Calculated properties

Q: What does r2SCAN give for Y2RhAl3 in P63/mmc?
A: The magnitude of C_Q(Al) is 6.05 MHz and the highest nuclear quadrupole resonance frequency of aluminum is 1.78 MHz.

Task: estimate the r2SCAN result for triclinic BaCuP2O7 in P-1.
Answer: magnitude of C_Q(Cu) 84.0 MHz and highest nuclear quadrupole resonance frequency of copper 42.1 MHz

Task: estimate the r2SCAN result for tetragonal ScHfN2 in P4/mmm.
Answer: magnitude of C_Q(Hf) 252 MHz and highest nuclear quadrupole resonance frequency of hafnium 54.1 MHz

Q: What does r2SCAN give for tetragonal V2CrCoIr2Al2 in P-4m2?
A: The magnitude of C_Q(Cr) is 2.03 MHz, the highest nuclear quadrupole resonance frequency of chromium is 1.01 MHz, the electric field gradient V_zz at Co is 0.19 ×10²¹ V/m², the EFG asymmetry parameter η at the Co site is 0.00, the magnitude of C_Q(Co) is 1.91 MHz and the highest nuclear quadrupole resonance frequency of cobalt is 0.409 MHz.

Q: What does r2SCAN give for tetragonal Ca2MnNi4Ge3 in P-4m2?
A: The magnitude of C_Q(Mn) is 22.7 MHz and the highest nuclear quadrupole resonance frequency of manganese is 6.81 MHz.

Task: estimate the r2SCAN result for Ca2MgAu4Zn3 in P-4m2.
Answer: magnitude of C_Q(Mg) 0.634 MHz and highest nuclear quadrupole resonance frequency of magnesium 0.190 MHz

Task: estimate the r2SCAN result for hexagonal EuPdIn in P-62m.
Answer: magnitude of C_Q(In) 8.35 MHz and highest nuclear quadrupole resonance frequency of indium 1.39 MHz

Task: estimate the r2SCAN result for BaMgBe2F8 in C2/m.
Answer: magnitude of C_Q(Mg) 6.52 MHz, highest nuclear quadrupole resonance frequency of magnesium 1.91 MHz, electric field gradient V_zz at Be -0.156 ×10²¹ V/m², EFG asymmetry parameter η at the Be site 0.12, magnitude of C_Q(Be) 0.200 MHz and highest nuclear quadrupole resonance frequency of beryllium 0.100 MHz

Q: What does r2SCAN+rVV10 give for tetragonal LaAsSe in I4/mmm?
A: The magnitude of C_Q(As) is 287 MHz, the highest nuclear quadrupole resonance frequency of arsenic is 144 MHz, the electric field gradient V_zz at Se is -2.24 ×10²¹ V/m² and the EFG asymmetry parameter η at the Se site is 0.00.

Task: estimate the r2SCAN+rVV10 result for rhombohedral Cs6SI4 in R-3c.
Answer: magnitude of C_Q(S) 0.116 MHz and highest nuclear quadrupole resonance frequency of sulfur 0.058 MHz

Task: estimate the r2SCAN result for tetragonal Sr2Ni3CuSb4 in P-4m2.
Answer: magnitude of C_Q(Cu) 1.30 MHz and highest nuclear quadrupole resonance frequency of copper 0.648 MHz

Q: What does r2SCAN give for K2PdH4 in I4/mmm?
A: The magnitude of C_Q(H) is 0.067 MHz and the highest nuclear quadrupole resonance frequency of hydrogen is 0.051 MHz.

Task: estimate the r2SCAN+rVV10 result for triclinic C3H12NNaO8P2 in P-1.
Answer: magnitude of C_Q(N) 1.12 MHz and highest nuclear quadrupole resonance frequency of nitrogen 0.995 MHz

Q: What does r2SCAN give for tetragonal Sc2NbCo5Si2 in P4/mbm?
A: The magnitude of C_Q(Nb) is 42.6 MHz, the highest nuclear quadrupole resonance frequency of niobium is 7.10 MHz, the electric field gradient V_zz at Si is 0.11 ×10²¹ V/m² and the EFG asymmetry parameter η at the Si site is 0.29.

Q: What does r2SCAN give for Hf2Pt2CuZn in Ibam?
A: The magnitude of C_Q(Cu) is 11.0 MHz, the highest nuclear quadrupole resonance frequency of copper is 5.77 MHz, the electric field gradient V_zz at Zn is -6.13 ×10²¹ V/m², the EFG asymmetry parameter η at the Zn site is 0.15, the magnitude of C_Q(Zn) is 18.1 MHz and the highest nuclear quadrupole resonance frequency of zinc is 5.40 MHz.

Task: estimate the r2SCAN+U+rVV10 result for tetragonal Rb2VCl4F in P4/mmm.
Answer: magnitude of C_Q(V) 10.3 MHz, highest nuclear quadrupole resonance frequency of vanadium 2.16 MHz, electric field gradient V_zz at Cl 8.39 ×10²¹ V/m², EFG asymmetry parameter η at the Cl site 0.13, magnitude of C_Q(Cl) 16.6 MHz and highest nuclear quadrupole resonance frequency of chlorine 8.31 MHz

Q: What does r2SCAN+rVV10 give for KNa2AgCl4 in Cmcm?
A: The magnitude of C_Q(Na) is 1.39 MHz, the highest nuclear quadrupole resonance frequency of sodium is 0.698 MHz, the electric field gradient V_zz at Ag is -2.24 ×10²¹ V/m² and the EFG asymmetry parameter η at the Ag site is 0.21.

Q: What does r2SCAN give for hexagonal VCr2B6 in P6/mmm?
A: The magnitude of C_Q(Cr) is 0.874 MHz, the highest nuclear quadrupole resonance frequency of chromium is 0.437 MHz, the electric field gradient V_zz at B is 0.49 ×10²¹ V/m², the EFG asymmetry parameter η at the B site is 0.49, the magnitude of C_Q(B) is 0.477 MHz and the highest nuclear quadrupole resonance frequency of boron is 0.248 MHz.

Q: What does r2SCAN+rVV10 give for Cu2HfCl6 in C2/c?
A: The magnitude of C_Q(Hf) is 710 MHz and the highest nuclear quadrupole resonance frequency of hafnium is 151 MHz.

Task: estimate the r2SCAN result for orthorhombic RbNa2AuO2 in Pnnm.
Answer: magnitude of C_Q(Na) 6.96 MHz, highest nuclear quadrupole resonance frequency of sodium 3.50 MHz, electric field gradient V_zz at O 10.8 ×10²¹ V/m², EFG asymmetry parameter η at the O site 0.09, magnitude of C_Q(O) 6.71 MHz and highest nuclear quadrupole resonance frequency of oxygen 2.01 MHz

Task: estimate the r2SCAN result for trigonal CsEu(SO4)2 in P-3.
Answer: magnitude of C_Q(S) 4.61 MHz and highest nuclear quadrupole resonance frequency of sulfur 2.31 MHz

Q: What does r2SCAN give for tetragonal Mg3In4Al in I4/mmm?
A: The magnitude of C_Q(Al) is 1.22 MHz and the highest nuclear quadrupole resonance frequency of aluminum is 0.367 MHz.

Q: What does r2SCAN give for trigonal MgZrPd2Ga2 in P-3m1?
A: The magnitude of C_Q(Zr) is 14.6 MHz, the highest nuclear quadrupole resonance frequency of zirconium is 4.37 MHz, the electric field gradient V_zz at Pd is 10.1 ×10²¹ V/m², the EFG asymmetry parameter η at the Pd site is 0.00, the magnitude of C_Q(Pd) is 161 MHz and the highest nuclear quadrupole resonance frequency of palladium is 48.3 MHz.

Q: What does r2SCAN give for hexagonal SrPtGe in P-6m2?
A: The magnitude of C_Q(Ge) is 33.9 MHz and the highest nuclear quadrupole resonance frequency of germanium is 5.65 MHz.